DFT results

Task: estimate the DFT-r2SCAN result for a-Hf0.9La0.1Ox (remark: a learned potential made the glass).
Answer: static relative permittivity ε_r 19.429

Task: estimate the DFT-r2SCAN result for a-Al0.71Hf0.18Si0.11Ox (remark: a learned potential made the glass).
Answer: static relative permittivity ε_r 9.118

Q: What does DFT-r2SCAN give for a-Si0.72Ba0.28Ox (remark: a learned potential made the glass)?
A: The static relative permittivity ε_r is 7.713.

Q: What does DFT-r2SCAN give for a-Se0.55Sb0.3Si0.15 (remark: a learned potential made the glass)?
A: The static relative permittivity ε_r is 15.416.

Task: estimate the DFT-r2SCAN result for amorphous In70Sn30 oxide (remark: a learned potential made the glass).
Answer: static relative permittivity ε_r 15.250

Task: estimate the DFT-r2SCAN result for amorphous Ti50Al20Te30 oxide (remark: a learned potential made the glass).
Answer: static relative permittivity ε_r 20.667

Task: estimate the DFT-r2SCAN result for amorphous Si91B9 oxynitride with 71% N (remark: a learned potential made the glass).
Answer: static relative permittivity ε_r 7.310

Q: What does DFT-r2SCAN give for amorphous silicon barium oxynitride (Si0.74Ba0.26O0.646N0.729) (remark: a learned potential made the glass)?
A: The static relative permittivity ε_r is 10.998.

Task: estimate the DFT-r2SCAN result for a-Hf0.53Al0.39Ti0.08Ox (remark: a learned potential made the glass).
Answer: static relative permittivity ε_r 16.313

Q: What does DFT-r2SCAN give for amorphous zinc indium tin oxide (In/(Zn+In+Sn) = 0.39, Sn/(Zn+In+Sn) = 0.14) (remark: a learned potential made the glass)?
A: The static relative permittivity ε_r is 14.242.

Q: What does DFT-r2SCAN give for a-In0.58Zn0.25Si0.17Ox (remark: a learned potential made the glass)?
A: The static relative permittivity ε_r is 13.330.

Task: estimate the DFT-r2SCAN result for amorphous titanium hafnium zirconium oxide (Hf/(Ti+Hf+Zr) = 0.16, Zr/(Ti+Hf+Zr) = 0.06) (remark: a learned potential made the glass).
Answer: static relative permittivity ε_r 29.355

Task: estimate the DFT-r2SCAN result for a-Si0.43Al0.34B0.23Ox (remark: a learned potential made the glass).
Answer: static relative permittivity ε_r 4.853

Task: estimate the r2SCAN+rVV10 result for a-Se0.59Te0.27As0.14 (remark: a learned potential made the glass).
Answer: total static dielectric constant 18.9

Task: estimate the DFT-r2SCAN result for a-Zn0.3Sn0.27Al0.22Ga0.21Ox (remark: a learned potential made the glass).
Answer: static relative permittivity ε_r 12.831

Task: estimate the DFT-r2SCAN result for a-Se0.59Sb0.41 (remark: a learned potential made the glass).
Answer: static relative permittivity ε_r 28.809

Task: estimate the DFT-r2SCAN result for amorphous silicon aluminum oxynitride (Si0.95Al0.05O1.34N0.423) (remark: a learned potential made the glass).
Answer: static relative permittivity ε_r 4.975

Task: estimate the DFT-r2SCAN result for amorphous Zr42Hf24Al18Ta16 oxide (remark: a learned potential made the glass).
Answer: static relative permittivity ε_r 18.836

Q: What does DFT-r2SCAN give for a-Al0.69B0.23Si0.08Ox (remark: a learned potential made the glass)?
A: The static relative permittivity ε_r is 6.989.

Q: What does DFT-r2SCAN give for a-SiNH (atomic ratio Si:N:H = 55:14:31, 1.885 g/cm3) (remark: a learned potential made the glass)?
A: The static relative permittivity ε_r is 8.595.

Task: estimate the DFT-r2SCAN result for amorphous silicon yttrium oxynitride (Si0.73Y0.27O0.782N0.722) (remark: a learned potential made the glass).
Answer: static relative permittivity ε_r 10.529

Q: What does DFT-r2SCAN give for a-Ge0.43Te0.25Se0.23As0.09 (remark: a learned potential made the glass)?
A: The static relative permittivity ε_r is 23.084.

Q: What does DFT-r2SCAN give for amorphous As37Ge32Te31 (remark: a learned potential made the glass)?
A: The static relative permittivity ε_r is 21.675.

Q: What does DFT-r2SCAN give for a-S0.82Ge0.18 (remark: a learned potential made the glass)?
A: The static relative permittivity ε_r is 5.458.

Task: estimate the DFT-r2SCAN result for amorphous aluminum silicon oxynitride (Al0.7Si0.3O1.262N0.259) (remark: a learned potential made the glass).
Answer: static relative permittivity ε_r 8.843

Task: estimate the DFT-r2SCAN result for a-S0.33Sb0.31Se0.25Ge0.11 (remark: a learned potential made the glass).
Answer: static relative permittivity ε_r 19.844

Q: What does DFT-r2SCAN give for amorphous aluminum silicon boron oxynitride (Al0.6Si0.32B0.08O0.664N0.664) (remark: a learned potential made the glass)?
A: The static relative permittivity ε_r is 7.754.

Task: estimate the DFT-r2SCAN result for amorphous silicon yttrium oxynitride (Si0.72Y0.28O0.572N0.858) (remark: a learned potential made the glass).
Answer: static relative permittivity ε_r 11.721

Task: estimate the DFT-r2SCAN result for a-Se0.39S0.35Ge0.26 (remark: a learned potential made the glass).
Answer: static relative permittivity ε_r 6.521

Q: What does DFT-r2SCAN give for amorphous Zr57Y43 oxynitride with 16% N (remark: a learned potential made the glass)?
A: The static relative permittivity ε_r is 24.045.

Q: What does DFT-r2SCAN give for amorphous lanthanum aluminum oxynitride (La0.9Al0.1O1.091N0.273) (remark: a learned potential made the glass)?
A: The static relative permittivity ε_r is 26.012.

Q: What does DFT-r2SCAN give for a-Ta0.76Lu0.13Sc0.11Ox (remark: a learned potential made the glass)?
A: The static relative permittivity ε_r is 16.808.